{"formula": "a-InGaO (In:Ga = 1:5)", "case": "Ga atom (bonded to 4 O; to 5 O without the defect; 2.37 Å from the defect) at an O vacancy (charge 0; the missing O was bonded to 3 Ga; nearest metals Ga at 1.5 Å, Ga at 1.8 Å, Ga at 2.4 Å, Ga at 2.9 Å and In at 3.6 Å)", "xc": "HSE06 on r2SCAN geometries", "remark": "such values missed their lab check; a learned potential made the glass", "C_Q(⁷¹Ga) [MHz]": 18.8}